Simulation summary

Within r2SCAN, Ag4CdP12 (P2_1/c) is found to have an ε_∞ (r2SCAN) of 12.14.